Task: estimate the r2SCAN+rVV10 result for Ba$_{2}$CaAu$_{3}$Bi$_{4}$ (P$\bar{4}$m2, No. 115).
Answer: absorptive part of the interband relative permittivity at 0.5 eV 15, absorptive part of the interband relative permittivity at 0.75 eV 16, absorptive part of the interband relative permittivity at 1 eV 11, absorptive part of the interband relative permittivity at 1.25 eV 15, absorptive part of the interband relative permittivity at 1.5 eV 17 and absorptive part of the interband relative permittivity at 2 eV 15

Q: What does r2SCAN give for Heusler Co2HfSn (Fm-3m)?
A: The absorptive part of the interband relative permittivity at 3 eV is 18 and the absorptive part of the interband relative permittivity at 5 eV is 13.